When the reaction MoH2(EtCp)2* → MoH2(cyclo[C(CH2CH2)CHCHCHCH])(EtCp)* + H* on Mo(110) precovered with 1.7 (EtCp) per nm² (1.75 nm² surface supercell) is calculated with RPBE//rev-vdW-DF2, the E_TS − E(gas-phase reactant) is 1.23 eV and the ΔE_TS relative to the clean surface (gas-phase reference for both) is 2.39 eV.
We ran rev-vdW-DF2 on the reaction H2O* → OH* + H* on Ru(0001) precovered with 9.8 CO per nm² (1.02 nm² cell) (remark: this method missed its lab check on clean surfaces' barriers; any barrier to entering the layer is left out) and found that its E_TS − E(gas-phase reactant) is 0.28 eV.
When the reaction Ti(N(CH3)2)3(Cp)* → Ti(N(CH3)2)3* + (Cp)* on Si-terminated C54-TiSi2(111) precovered with 13.2 H per nm² (1.82 nm² surface supercell) is calculated with RPBE//rev-vdW-DF2 (remark: the surface itself rearranges; counts from the reactant's rearranged layer; the top may be too high, as its layer is in a higher form than the reactant's; the search may have missed a lower arrangement of the layer; may include a further rebuilding of the surface), the E_TS − E(gas-phase reactant) is 2.52 eV.
We ran RPBE//rev-vdW-DF2 on AlH(CH3)2* dissociation to AlH(CH3)* and CH3* on the Al-terminated Al3Ti(110) surface at a precoverage of 10.0 Cl nm⁻² (1.4 nm² surface supercell) (remark: the layer has a lower arrangement that the search missed; the surface itself rearranges; may include a further rebuilding of the surface; any barrier to entering the layer is left out; only an estimate, as no saddle converged) and found that its E_TS − E(gas-phase reactant) is 0.96 eV.
We ran RPBE//rev-vdW-DF2 on the elementary step CH3CH2OH* → CH3CHOH* + H* on CH2CHCH2-covered Rh(111) with 3.0 preadsorbed CH2CHCH2 per nm² (1.01 nm² surface supercell) (remark: any barrier to entering the layer is left out) and found that its E_TS − E(gas-phase reactant) is 1.42 eV.
We ran r²SCAN+rVV10//rev-vdW-DF2 on the reaction Ru(tmm)(CO)3* → Ru(CH2C(CH)CH2)(CO)3* + H* on Al-terminated RuAl(100) precovered with 16.1 H per nm² (1.61 nm² cell, tmm: trimethylenemethane) (remark: the same calculation in rev-vdW-DF2 missed its lab check on clean surfaces' barriers; any barrier to entering the layer is left out) and found that its E_TS − E(gas-phase reactant) is -1.10 eV.
We ran RPBE//rev-vdW-DF2 on the (CH3)3CNH2* → CH3C(CH2)(CH3)NH2* + H* step on iridium(111) carrying 2.5 preadsorbed N,N'-dimethylacetamidinate (Me-amd) ligands per nm² (1.61 nm² cell, Me-amd: N,N'-dimethylacetamidinate) (remark: any barrier to entering the layer is left out) and found that its E_TS − E(gas-phase reactant) is 1.89 eV.
When the reaction AlH3(N(CH3)3)* → AlH2(N(CH3)3)* + H* on Al/Ni-terminated NiAl(110) precovered with 3.7 (Cp) per nm² (1.64 nm² surface supercell) is calculated with RPBE//rev-vdW-DF2 (remark: the layer rearranges into a higher form than its reference, and a lower one may exist), the E_TS − E(gas-phase reactant) is 0.24 eV.